First-principles data

* non-crystalline InGaZnO$_4$, Ga atom (bonded to 4 O; 3.40 Å from the defect) at interstitial H (charge -1; as H on metal; nearest metals In at 1.9 Å, In at 2.2 Å, Ga at 2.6 Å, Ga at 2.6 Å and Zn at 2.8 Å): DFT (r2SCAN) (remark: not checked against measurements; a learned potential made the glass; usually not the lowest form at this charge; without the cell's charged background, about 0.2 eV higher per unit of positive charge; with the core hole its sign may differ) initial-state Ga 1s binding-energy shift (relative to its element's mean in the defect-free film) 0.08 eV, initial-state Ga 1s binding-energy shift (relative to the same atom without the defect) -0.01 eV
* TiN(111), with a full layer of O in the places of the next N, and H on one O in three, carrying the product of O-H* + RuO4 → O* and (RuO4·H)*, reaction RuO3(OH)* + H2 → RuHO2(OH)2*, at a gas pressure of 10 Pa, in a 0.93 nm² simulation cell: transition-state theory on optB88-vdW//r2SCAN+rVV10 (remark: not checked against measurements; a structure isn't fully relaxed; includes a rearrangement of the surface; the adsorbed molecule has a nearly broken bond; the reference surface relaxed to a lower form) Arrhenius activation energy of the reaction from the adsorbed state (250 °C) 1.14 eV, log10 of the rate constant of the reaction from the adsorbed state in s⁻¹ (250 °C) 2.4, log10 of the forward rate per site in s⁻¹, ignoring the reverse reaction (250 °C) 0.1